First-principles data

formula & system & method & remark & result \\
\hline
splitting of chemisorbed MoOCl into adsorbed MoCl and an oxygen adatom on Si-terminated MoSi$_{2}$(112) with the tetragonal structure & - & optB88-vdW//rev-vdW-DF2 & the same calculation in rev-vdW-DF2 missed its lab check & reaction barrier measured from the adsorbed reactant 1.00 eV \\
gaseous ScCl2(SMe) & name: dichloro(methanethiolato)scandium & binary-encounter-Bethe (BEB) theory on Hartree-Fock orbitals with an ωB97M-V threshold & not checked against measurements; Hartree-Fock's electronic state may differ from DFT's & total ionization cross section at an incident electron energy of 70 eV 15.8 Å²; total ionization cross section at an incident electron energy of 100 eV 15.1 Å²; total ionization cross section at an incident electron energy of 200 eV 11.7 Å²; total ionization cross section at an incident electron energy of 500 eV 6.71 Å²; total ionization cross section at an incident electron energy of 1000 eV 4.04 Å² \\